Computed values

crystal, symmetry, theory, result
AlCu2LaSi, "P4/nmm, tetragonal", DFT-r2SCAN, resistivity–mean free path product along the worst axis 17.2 ×10⁻¹⁶ Ω m²
AlRhPt2, "Fmmm, orthorhombic", DFT-r2SCAN, B0 237 GPa